Calculated properties

WC run on Li7ZrO6 (R3) finished: density of states within about 0.4 eV of the Fermi level = 0.397 states/eV per atom
PBE+D3(BJ) run on GeSSe (#156) finished: shear modulus (Hill average) = 22.37 GPa, Young's modulus (Hill average) = 56.47 GPa, elastic constant C11 = 127.5 GPa, elastic constant C12 = 42.72 GPa, elastic constant C13 = 16.17 GPa, elastic constant C33 = 34.15 GPa
AM05 run on YInO3 (R32) finished: mean electron mass = 0.33 electron masses
r2SCAN meta-GGA run on fluorite IrO2 (#225) finished: mean distance to the nearest neighbour = 2.134 Å, lattice constant a = 4.927 Å, shortest distance from Ir to another atom = 2.134 Å
optB88-vdW run on W2SeTe3 (#11) finished: density of states within about 0.4 eV of the Fermi level = 0.270 states/eV per atom
HSE06 hybrid DFT run on Y6InGaC2 (#225) finished: calculated band gap = 0.0 eV
GGA-PBEsol run on InScO3 (#12), under an applied pressure of 10 GPa finished: lattice constant a = 11.56 Å, lattice constant b = 3.156 Å, lattice constant c = 6.695 Å, density = 5.816 g/cm³, mean distance to the nearest neighbour = 2.016 Å, shortest distance from O to its first shell of neighbours = 1.949 Å
LAK run on MgSr2TeO6 (Fm-3m), on the lattice of MgBa2TeO6 finished: calculated smallest direct gap = 2.840 eV
GGA-PBE run on LiCd3 (#194) (remark: doubtful) finished: density of states within about 0.2 eV of the Fermi level = 0.300 states/eV per atom
GGA-PBEsol run on full-Heusler Ni2MnSn, -1.6% equibiaxial strain in (111) finished: density of states within about 0.2 eV of the Fermi level = 0.654 states/eV per atom, mean Fermi velocity = 4.325 10⁵ m/s, spin polarisation near the Fermi level = -28.77 %, largest spin moment on one atom = 3.314 μB, energy relative to the unstrained cell = 7.090 meV/atom, mean in-plane stress, positive in tension = -5.284 GPa
GGA-PBE run on Hf4C3N (#221), +0.8% equibiaxial strain in (001) finished: volume = 12 Å³ per atom
WC run on Cs2HgF4 (I4/mmm), +1.5% biaxial strain in the (001) plane finished: volume = 23 Å³ per atom
revPBE run on LaBi (#225) finished: volume = 38 Å³ per atom
PBE+D4+SOC run on Zn4Te2SSe (#38), under an applied pressure of 6 GPa finished: mean electron mass = 0.15 electron masses
GW (G0W0 from LDA) run on HfPtS4 (P2/m), +0.8% biaxial strain in the (100) plane (remark: doubtful: the step to a band edge, which was taken from another method's bands, may not hold here) finished: calculated smallest direct gap = 1.423 eV
r²SCAN+D3(BJ) run on In2GaAsSb2 (#156) finished: volume = 30 Å³ per atom
GGA-PBEsol run on TiV2NbS8 (#6) (remark: doubtful) finished: largest spin moment on one atom = 0.562 μB
PBE+D3(BJ) run on In7P6As (#160), -0.8% equibiaxial strain in (0001) finished: calculated band gap = 0.3 eV
HSE06 hybrid DFT run on Ge3Si (P3m1) finished: calculated smallest direct gap = 0.584 eV
GGA-PBE run on Ni2AlSb (#31) finished: lattice constant a = 3.860 Å, lattice constant b = 5.688 Å, lattice constant c = 5.451 Å, density = 7.386 g/cm³, mean distance to the nearest neighbour = 2.482 Å
GGA-PBEsol run on AgCuSn2 (P3m1) finished: density of states within about 0.4 eV of the Fermi level = 0.335 states/eV per atom
rVV10 run on GeBiSbTe4 (R-3m), +2% uniaxial strain along [1-100] finished: mean transverse strain = -0.665 %
DFT-LDA run on HgZnTe2 (#156) finished: lowest optical phonon at the zone centre (negative if imaginary) = 27.13 cm⁻¹
GGA-PBEsol run on MgCo6Ga6 (#191) finished: volume = 13 Å³ per atom
r2SCAN meta-GGA run on Na3LiMn2O6 (#162) finished: largest spin moment on one atom = 2.920 μB
PET-OMAD-S (machine-learned potential) run on Al3AsSb2 (#156), ε_biax = -3% in the (10-10) plane, all other strains zero finished: energy relative to the unstrained cell = 21.36 meV/atom, mean in-plane stress, positive in tension = -4.497 GPa
GFN1-xTB (tight binding) run on In2GaN3 (I-4m2) finished: elastic constant C44 = 43.85 GPa, Poisson's ratio (Hill average) = 0.312, Vickers hardness (empirical estimate) = 5.441 GPa, longitudinal speed of sound in a polycrystal = 4.672 km/s, transverse speed of sound in a polycrystal = 2.441 km/s, elastic Debye temperature = 325.2 K
PET-OMat-S (machine-learned potential) run on HfTi7Si7Ge (Pm), +4.5% biaxial strain in the (001) plane finished: volume = 16 Å³ per atom
DFT-LDA run on CrMoO6, two-dimensional structure finished: height between the outermost atoms = 6.146 Å, lattice constant a = 3.582 Å, lattice constant b = 3.604 Å, mean distance from the Cr site to its 5 nearest neighbours = 1.775 Å
PBE0 run on tetragonal perovskite PbTiO3, under an applied pressure of 5 GPa finished: calculated band gap = 3.5 eV
GGA-PBEsol run on Cs3AgO (#194), -3% equibiaxial strain in (10-10) finished: static permittivity = 11
HSE06@PBE run on Zr3Hf3N8 (#166) finished: calculated band gap = 1.9 eV